{"formula": "Ca3BiI3", "sg": "Pm-3m", "xc": "r2SCAN", "electronic permittivity by r2SCAN": 5.59}
{"formula": "CsAlAs2Se5", "sg": "P1", "xc": "r2SCAN", "electronic permittivity by r2SCAN": 5.23}